Q: What does SevenNet-l3i5 (machine-learned potential) give for KLaTiO₄ (space group I4mm)?
A: The ΔEf is -2.92 eV per atom.

Task: estimate the DFT (PBEsol) result for HgAlW₂O₈ (space group C2/c).
Answer: ΔEf -2.03 eV per atom

Task: estimate the revPBE result for CsCd4As3 (space group P4/mmm).
Answer: ΔEf -0.29 eV per atom

Task: estimate the DFT (r2SCAN) result for AlBNSb (space group Pmm2) (remark: doubtful: it includes the strain energy of another functional's geometry).
Answer: ΔEf -0.03 eV per atom